When Zn on Si's site in Si2CN4 (Aea2) is calculated with HSE06 (remark: this charge state isn't settled), the nearest-neighbour distance d_NN of Zn (neighbour: N), charge 0 is 1.92 angstrom, the Zn displacement from the ideal lattice site, charge state 0 is 0.21 angstrom, the nearest-neighbour distance d_NN of Zn (neighbour: N), charge -1 is 1.94 angstrom, the Zn displacement from the ideal lattice site, charge state -1 is 0.11 angstrom, the nearest-neighbour distance d_NN of Zn (neighbour: N), charge -2 is 1.94 angstrom and the Zn displacement from the ideal lattice site, charge state -2 is 0.21 angstrom.